Computed values

[PBEsol] GeC3 (No. 115), neutral Li interstitial defect (Li(i)), cell size N_atoms = 32: calculated widest gap near the Fermi level = 1.198 eV, calculated gap between filled and empty levels = 0.000 eV